Q: What does ωB97M-V/SMD//B3LYP-D4 give for the wet-etch step in which HF2⁻(aq) breaks the Si-Si bond of SiF3-Si(SiH3)(GeH3)2 (cluster model of SiGe) (3 further explicit waters, etchant at 1 mol/L, associative path) (remark: this method missed its lab check)?
A: The electronic energy of the fourth transition state relative to the separated reactants (Si-O forms and H transfer) is -56.8 kJ/mol, the electronic energy of the fourth intermediate relative to the separated reactants (with the bond broken and a new group on the center) is -85.2 kJ/mol, the electronic energy of the fifth transition state relative to the separated reactants (2 H transfers) is -42.0 kJ/mol and the electronic energy of the product complex relative to the separated reactants is -213.0 kJ/mol.